| crystal | symmetry | system | method | remark | isotropic component of the ¹⁷⁷Hf hyperfine tensor [MHz] | ¹⁷⁷Hf anisotropic hyperfine parameter b (A∥ = a + 2b) [MHz] |
|---|---|---|---|---|---|---|
| o-hafnium oxide | Pca21, no. 29 | C-for-O substitution, charge -1, spin 1/2, on the O site with 4 Hf at a mean 2.18 Å, about C1 symmetry, nucleus: Hf with 6 O at 2.09 to 2.31 Å and 1 C at 2.21 Å, 2.21 Å from the atom with the most spin | PBEsol on HSE06 geometries | the electron may be partly the host's own; the isotropic part lacks core polarization | 63.6 | 10.8 |